{"compound": "BaPdSi3(100)", "space_group": "I4mm, #107", "system": "8.7 Å thin film", "method": "r2SCAN+SOC", "surface energy γ [J/m²]": 0.8}
{"compound": "Y3CuGa2Al3(10-10)", "space_group": "P-62m, #189", "system": "6.0 Å thin film", "method": "r2SCAN+rVV10", "surface energy γ [J/m²]": 1.6}
{"compound": "Pt3Ni", "space_group": "R-3m", "system": "(11-20) surface, 8.2 Å film", "method": "r2SCAN meta-GGA", "surface energy γ [J/m²]": 2.3}
{"compound": "CaAuP(11-20)", "space_group": "P6_3/mmc, #194", "system": "6.3 Å thin film", "method": "AM05", "remark": "doubtful: it includes the strain energy of another functional's geometry", "surface energy γ [J/m²]": 1.1}